First-principles data

[PET-OMAD-S (machine-learned potential)] antifluorite Rb2Se (Fm-3m): VRH shear modulus G = 5.01 GPa, Young's modulus (Voigt–Reuss–Hill average) = 13.48 GPa, polycrystalline Poisson's ratio ν (Hill average) = 0.345, longitudinal wave speed c_L in a polycrystal = 2.534 km s⁻¹, transverse elastic wave velocity in the polycrystal = 1.232 km s⁻¹, Debye temperature from elastic wave velocities = 118.7 K
[PET-OMAD-S (machine-learned potential)] PdRh (P4/mmm): VRH shear modulus G = 102.7 GPa, Young's modulus (Voigt–Reuss–Hill average) = 270.4 GPa, largest normal-mode wavenumber at the simulation cell's Brillouin-zone center = 235.2 cm^-1, ΔH_mix from the Fm-3m end members Pd and Rh = 118.4 meV atom⁻¹, polycrystalline Poisson's ratio ν (Hill average) = 0.317, longitudinal wave speed c_L in a polycrystal = 5.553 km s⁻¹
[PET-OMAD-S (machine-learned potential)] RbScS2 (#166): VRH shear modulus G = 31.89 GPa, Young's modulus (Voigt–Reuss–Hill average) = 79.23 GPa, elastic stiffness constant C11 = 93.27 GPa, elastic stiffness constant C12 = 26.32 GPa, elastic stiffness constant C13 = 29.90 GPa, elastic stiffness constant C33 = 103.4 GPa
[PET-OMAD-S (machine-learned potential)] perovskite potassium magnesium hydride: VRH shear modulus G = 31.84 GPa, Young's modulus (Voigt–Reuss–Hill average) = 73.52 GPa, elastic stiffness constant C11 = 71.94 GPa, elastic stiffness constant C12 = 17.23 GPa, elastic stiffness constant C44 = 35.24 GPa, polycrystalline Poisson's ratio ν (Hill average) = 0.154